{"compound": "NbW2S6", "space_group": "No. 8", "method": "vdW-DF", "remark": "doubtful: it includes the strain energy of another functional's geometry", "energy of formation [eV per atom]": -1.02}
{"compound": "In5Ga2NSb6", "space_group": "R3m", "method": "PBEsol", "energy of formation [eV per atom]": 0.06}
{"compound": "InGaNAs", "space_group": "No. 25", "method": "PBEsol", "energy of formation [eV per atom]": -0.01}
{"compound": "NbPt3", "space_group": "I4/mmm", "method": "HSE06", "remark": "doubtful: it includes the strain energy of another functional's geometry", "energy of formation [eV per atom]": -0.81}
{"compound": "Li2HfSSe2", "space_group": "No. 12", "method": "r2SCAN", "energy of formation [eV per atom]": -1.52}
{"compound": "Co3Ag4Cu", "space_group": "No. 10", "method": "MS1", "remark": "doubtful: it includes the strain energy of another functional's geometry", "energy of formation [eV per atom]": 0.22}
{"compound": "V2Fe", "space_group": "No. 164", "method": "HSE06", "remark": "doubtful: it includes the strain energy of another functional's geometry", "energy of formation [eV per atom]": 0.17}
{"compound": "Sr2CuZn2Sb3", "space_group": "No. 194", "method": "MACE-MPA-0+D3(BJ) (machine-learned potential)", "energy of formation [eV per atom]": -0.55}
{"compound": "FePtCuNi2", "space_group": "No. 6", "system": "ordered Pm structure with 43% unlike-atom pairs", "method": "PBEsol", "energy of formation [eV per atom]": 0.04}
{"compound": "Zr4PtCu", "space_group": "No. 97", "method": "SevenNet-l3i5 (machine-learned potential)", "energy of formation [eV per atom]": -0.43}
{"compound": "BaAu2SiS3Se", "space_group": "No. 1", "system": "ordered P1 structure with 40% unlike-atom pairs", "method": "PET-OMat-S (machine-learned potential)", "energy of formation [eV per atom]": -0.84}
{"compound": "MgZn3S3Te", "space_group": "No. 156", "method": "PET-MAD-S 1.6+D3(BJ) (machine-learned potential)", "energy of formation [eV per atom]": -1.04}
{"compound": "Ga3BP4", "space_group": "No. 121", "system": "ordered Fmm2 structure", "method": "PET-OMAD-S (machine-learned potential)", "energy of formation [eV per atom]": -0.32}
{"compound": "CoRhAs2", "space_group": "No. 26", "method": "LDA", "remark": "doubtful: it includes the strain energy of another functional's geometry", "energy of formation [eV per atom]": -0.42}
{"compound": "GaAl6Sb4As3", "space_group": "R3m", "method": "PBEsol", "energy of formation [eV per atom]": -0.21}
{"compound": "MgCd3Nb4Bi4", "space_group": "No. 38", "method": "PET-OMat-S (machine-learned potential)", "energy of formation [eV per atom]": 0.09}